According to HSE06-D3(BJ)//r²SCAN+rVV10, a neutral Zn atom on Ga's site in GaN(000-1)-(2×2)-Ga_ad, clean surface (surface supercell of 1.05 nm²) (remark: r2SCAN+rVV10 missed its lab check; may include the trapping of the dopant's carrier; the polar slab has an unscreened field) has a segregation energy from the sixth atomic layer to an adatom's place (negative if favourable) of -2.46 eV, a ΔE_seg(L6→L2), negative for favourable segregation of -1.49 eV and a ΔE_seg (L6 → L4), <0 favourable of -0.55 eV.